DFT results

Q: What does r2SCAN give for a zirconium–hydrogen defect pair (Zr(La)–H(i)) in A-type lanthanum oxide (0 charge state, on the oxygen site with 4 lanthanum neighbors between 2.37 and 2.45 Å) (remark: such values missed their lab check, which had only other elements)?
A: The La 3d initial-state CLS (binding-energy scale, perfect-crystal reference) of one atom at a distance of 1.9 Å from the defect centre is 0.04 eV, the initial-state ΔEB(La 3d) w.r.t. perfect crystal (avg. of 2 atoms at r = 3.3 Å from defect center, lower-valued of 2 site types at this r) is 0.02 eV, the La 3d BE shift vs. defect-free bulk in the initial-state approximation (single atom 3.3 Å from the defect centre, higher-valued of 2 environments at this distance) is 0.21 eV, the La 3d initial-state CLS (binding-energy scale, perfect-crystal reference) of one atom at a distance of 3.4 Å from the defect centre is 0.19 eV, the La 3d initial-state CLS (binding-energy scale, perfect-crystal reference) of one atom at a distance of 4.3 Å from the defect centre is 0.24 eV and the La 3d initial-state CLS (binding-energy scale, perfect-crystal reference) of one atom at a distance of 4.4 Å from the defect centre is -0.23 eV.